Computed values

CaIn (No. 221), +2% strain along [111], no Poisson relaxation
functional: DFT-r2SCAN
mean distance to the nearest neighbour: 3.339 Å
shortest distance from In to its first shell of neighbours: 3.339 Å
longest distance from In to its first shell of neighbours: 3.398 Å

GeSb2SeTe3, 2D form, strained -2.4% along both in-plane axes
functional: DFT-PBEsol
mean distance to the nearest neighbour: 2.891 Å
height between the outermost atoms: 10.88 Å
shortest distance from Se to its first shell of neighbours: 2.965 Å
longest distance from Se to its first shell of neighbours: 2.968 Å

gallium(III) phosphide (No. 186), cell parameters taken from InP
functional: DFT-PBE
mean distance to the nearest neighbour: 2.578 Å
mean distance from the Ga site to its 4 nearest neighbours: 2.581 Å

InAl3N4 (Cm), +3% uniaxial strain along [010], other dimensions held
functional: DFT-r2SCAN
mean distance to the nearest neighbour: 1.932 Å
shortest distance from N to its first shell of neighbours: 1.866 Å
longest distance from N to its first shell of neighbours: 2.139 Å